| formula | symmetry | case | theory | remark | pair interaction energy (negative = attractive) [eV] |
|---|---|---|---|---|---|
| triclinic Zr3Ti10Mo2N15 | #1 | close pair | DFT (r2SCAN) | doubtful: the reference from which the result counts may be unsound | 0.088 |
| Sb4PTe5 | - | nanosheet, middle pair | SevenNet-0+D3(BJ) (machine-learned potential) | - | -0.074 |
| AlSi5Ge6 | Cm | far pair | PET-OMAD-S (machine-learned potential) | - | 0.317 |
| NiPt7 | Fmmm | close pair | vdW-DF | doubtful: it includes the strain energy of another functional's geometry | -0.142 |
| triclinic Y2Sc2Si2O9F | #1 | middle pair | PET-OMat-S (machine-learned potential) | - | 1.651 |
| trigonal In3Al5GaN9 | #157 | middle pair | PW91 | doubtful: it includes the strain energy of another functional's geometry | -0.001 |
| Mg4Ge4SN7 | P1 | close pair | DFT (r2SCAN) | doubtful | -1.613 |
| monoclinic B11SiAs2 | #12 | close pair | RPBE | doubtful: it includes the strain energy of another functional's geometry | 0.651 |
| monoclinic ZrSn3AsTe7 | #8 | far pair | DFT (PBE) | doubtful: it includes the strain energy of another functional's geometry | 0.164 |
| monoclinic In7SnSb6As2 | #8 | far pair | DFT (PBE) | doubtful | 0.432 |
| Ga5AlSiAs5 | R3 | close pair | DFT (PBE) | - | -0.147 |
| trigonal Ga2B4GeP5 | #156 | far pair | RPBE+D3 | doubtful | -0.265 |
| Mg16In2Al3Sn3 | P1 | middle pair | PET-MAD-S 1.6 (machine-learned potential) | doubtful: the cells may differ in a second way, such as a distortion that only some of them made, so their differences needn't come from the stated change | 0.005 |
| triclinic ordered BSi6.5Sn7.5 | #1 | middle pair | DFT (PBE) | doubtful | 0.030 |
| triclinic Ca6Cu3Al19Sn2 | #1 | close pair | DFT (r2SCAN) | doubtful: it includes the strain energy of another functional's geometry | 0.541 |
| AlSn7Te8 | Fmm2 | close pair | DFT (PBEsol) | doubtful | 0.093 |
| Cd3Ag2Hg10Te15 | C2 | middle pair | MACE-MPA-0 (machine-learned potential) | doubtful | 0.198 |
| triclinic ordered Zn8GaSe1.5S3Te4.5 | #1 | middle pair | PET-OMat-S+D3(BJ) (machine-learned potential) | - | -0.266 |
| monoclinic Zr4Nb2CN5 | #10 | close pair | DFT (PBEsol) | doubtful | 0.114 |
| trigonal Ga7FeSe8 | #156 | close pair | PBE+D3(BJ) | - | -0.269 |
| GaGe8Si3 | P1 | middle pair | GFN1-xTB (tight binding) | - | -0.236 |
| Mg6Zn6S5ClSe6 | Cm | close pair | DFT (PBE) | doubtful | 0.003 |
| monoclinic Sn2Pt2SbS7 | #6 | middle pair | PBE+D3(BJ) | doubtful | -0.167 |
| triclinic Sr6Si4Sb7Se | #1 | close pair | rev-vdW-DF2 | doubtful: it includes the strain energy of another functional's geometry | 0.749 |
| BC15 | - | nanosheet, far pair | DFT (PBEsol) | doubtful: the k-mesh, or the interpolation on it, may be too coarse | -0.123 |
| Mg2Cd4Zn4TeS9 | R3m | far pair | DFT (PBE) | doubtful: the cells may differ in a second way, such as a distortion that only some of them made, so their differences needn't come from the stated change | -0.470 |
| triclinic In3Al6CN8 | #1 | close pair | DFT (PBEsol) | doubtful: the reference from which the result counts may be unsound | -0.935 |
| monoclinic In2Sc2Cd2O7N | #6 | middle pair | DFT (PBE) | doubtful: it includes the strain energy of another functional's geometry | 0.110 |
| rhombohedral Si8Ge7S | #160 | far pair | DFT (PBEsol) | doubtful: the reference from which the result counts may be unsound | 0.399 |
| orthorhombic Th4Al7Zn | #35 | close pair | r²SCAN+SOC | doubtful: it includes the strain energy of another functional's geometry | 0.007 |
| cubic ZnFe7 | #229 | far pair | PET-OMat-S (machine-learned potential) | - | -0.066 |
| monoclinic As15Te | #12 | close pair | PBEsol+D3(BJ) | doubtful: it includes the strain energy of another functional's geometry | -0.020 |